Crystal  Space group  System  observed  Theory  Remark  Result
rock-salt lead telluride  -  -1% biaxial strain in the (110) plane  unstrained PbTe (Fm-3m): refractive index 5.63 (long-wavelength electronic limit); unstrained PbTe (rock salt, Fm-3m): electronic permittivity 32 (298 K)  GGA-PBE  doubtful  relative permittivity ε_r (electronic contribution, averaged over directions) 27.53; zero-frequency electronic refractive index (directional average) 5.247
rubidium chloride  #225  on the lattice of KCl  unstrained RbCl (NaCl structure, Fm-3m): electronic permittivity 2.19 (square of refractive index); unstrained RbCl (β, Fm-3m): refractive index 1.493 (at 589 nm)  PBE+D3  -  relative permittivity ε_r (electronic contribution, averaged over directions) 2.524; zero-frequency electronic refractive index (directional average) 1.589; birefringence (n_e − n_o) 0.000
lithium oxychloride  #221  +1.5% biaxial strain in the (111) plane  -  LDA  -  relative permittivity ε_r (electronic contribution, averaged over directions) 3.235
Al2InN3  #156  -1.5% biaxial strain in the (0001) plane  -  GGA-PBEsol  doubtful  relative permittivity ε_r (electronic contribution, averaged over directions) 5.737